Computed values

PBE gives tetragonal NiMo (P4/mmm, #123) a lowest ω_opt(Γ) (< 0 if imaginary) of 174.8 cm^-1.
MACE-MPA-0 (machine-learned potential) gives orthorhombic MnOTe (Imm2, #44) (remark: doubtful) a lowest ω_opt(Γ) (< 0 if imaginary) of 39.96 cm^-1.
WC gives tetragonal BaCuSF (P4/nmm, #129) (lattice fixed to that of BaCuSeF) a lowest ω_opt(Γ) (< 0 if imaginary) of 35.51 cm^-1.
MACE-MPA-0+D3(BJ) (machine-learned potential) gives trigonal ordered Hf₀.₈Zr₀.₂Se₂ (P-3m1, #164) a lowest ω_opt(Γ) (< 0 if imaginary) of 13.12 cm^-1.
PET-MAD-S 1.6+D3(BJ) (machine-learned potential) predicts that Sc4GaN5 (C2/m) has a lowest ω_opt(Γ) (< 0 if imaginary) of 118.1 cm^-1.
PET-MAD-S 1.6 (machine-learned potential) gives a nanosheet of GaSe a lowest ω_opt(Γ) (< 0 if imaginary) of 53.40 cm^-1.
MACE-MPA-0 (machine-learned potential) gives monoclinic SbAl₅PAs₅ (Cm, #8) a lowest ω_opt(Γ) (< 0 if imaginary) of 37.13 cm^-1.
PET-OMat-S (machine-learned potential) gives rhombohedral ZrNbH₄ (R-3m, #166) a lowest ω_opt(Γ) (< 0 if imaginary) of 138.0 cm^-1.
PET-MAD-S 1.6 (machine-learned potential) predicts that Al2NP (R3m) has a lowest ω_opt(Γ) (< 0 if imaginary) of 166.1 cm^-1.
r2SCAN predicts that tetragonal LaIrGe₃ (I4mm, #107) (pressure: 2 GPa) has a lowest ω_opt(Γ) (< 0 if imaginary) of 95.89 cm^-1.
PBEsol gives monoclinic W₂MoSi₆ (C2/m, #12) (ε_biax = -0.5% in the (010) plane) a lowest ω_opt(Γ) (< 0 if imaginary) of 130.6 cm^-1.
PBEsol gives rhombohedral ordered InP₀.₅As₀.₅ (R3m, #160) a lowest ω_opt(Γ) (< 0 if imaginary) of 45.20 cm^-1.